Simulation summary

Compound, Method, Remark, Thermochemical threshold Eth(0 K) [eV]
the gas-phase dissociative ionization e⁻ + AlMe(OAc) → AlMe + OAc⁺ (rearranged) + 2 e⁻, B2GP-PLYP-D3(BJ)//ωB97X-D3(BJ), not checked against measurements, 11.81